{"compound": "adsorbate-free GaN(10-10)", "system": "reaction Zn(C2H5)2(g) → ZnC2H5* + C2H5* (dissociative adsorption; ZnC2H5 goes to the N atom and C2H5 to the Ga atom) at two top atoms that surface each other across a trough (bare Ga and bare N), 1.32 nm² cell", "method": "r2SCAN+rVV10", "r(Zn-N), bond formed, in the product geometry [Å]": 1.90, "r(C-Ga), bond formed, in the product geometry [Å]": 1.99}